First-principles data

The (Ti_Al–Mg_Al) defect complex in AlN (charge -1, spin 1/2, about Cs symmetry, nucleus: Al with 4 N at 1.87 to 1.91 Å, 3.18 Å from the atom with the most spin, mean of 2 alike) was studied in DD-PBE0 on HSE06 geometries, where its ²⁷Al nuclear quadrupole coupling constant (NQCC) equals -2.78 MHz and its atomic spin population (Voronoi partitioning) equals 0.006 electrons.